Computed values

We ran r2SCANh on gamma-copper iodide and found that its calculated band gap is 2.5 eV. Experimentally, it has a band gap of 3.12 eV (zincblende, 4 K, exciton absorption series). When Zr2Se3S3 (Pm) is calculated with HSE06, the calculated band gap is 1.3 eV. When Ba2NiZn (P63/mmc) is calculated with r2SCAN+rVV10, the calculated band gap is 0.0 eV. When Mg2Cd2TeSe3 (C2) is calculated with G0W0 with spin-orbit coupling, the calculated band gap is 2.8 eV.